| compound | space group | theory | SOC-corrected r2SCAN band gap [eV] |
|---|---|---|---|
| Cs2Rb2CdAs2 | R-3m | r2SCAN + SOC | 0.86 |
| C20H13NO2 | P21 | r2SCAN + SOC | 2.18 |
| KNbBr6 | F-43m | r2SCAN + SOC | 1.40 |
| Ca2BaGeBr8 | P2/m | r2SCAN + SOC | 3.38 |
| Na2Cd3P4O14 | P-1 | r2SCAN + SOC | 3.95 |
| Cr2WSi6 | C222 | r2SCAN + SOC | 0.39 |
| C18H14ClF3O2 | P21 | r2SCAN + SOC | 3.79 |
| ThK5F9 | Cmc21 | r2SCAN + SOC | 6.91 |